## polar orthorhombic (Pca21) Hf0.5Zr0.5O2 with Sn on 6.25% of the cation sites, (111) film at -2% biaxial strain, one quasi-random Hf15Zr15Sn2O64 cell
r2SCAN+rVV10 results
cell volume divided by the number of cation sites: 32.70 Å^3
average polar anion displacement relative to the fluorite structure: 0.297 Å
(σxx + σyy)/2 with z along the plane normal, tensile positive: -8.7 GPa

## amorphous In-Zn-O with In:Zn = 1:5, Zn atom (with a share of the trapped electrons; neighbours O at 1.98, 2.05 and 2.12 Å; nearest metal Zn at 2.37 Å; 2.39 Å from the defect) at interstitial H (charge -1; as a hydroxyl; nearest metals Zn at 2.4 Å, Zn at 2.5 Å, Zn at 2.7 Å, Zn at 2.8 Å and Zn at 2.8 Å)
HSE06 ΔSCF on r2SCAN geometries results
remark: not checked against measurements; a learned potential made the glass; it may ionize in a larger cell; metals trap two of the electrons, and in HSE06 such forms are almost never as stable as charge +1; without the cell's charged background, about 0.2 eV higher per unit of positive charge
Zn 2p XPS binding energy shift vs. the mean over Zn atoms in the defect-free film: -0.10 eV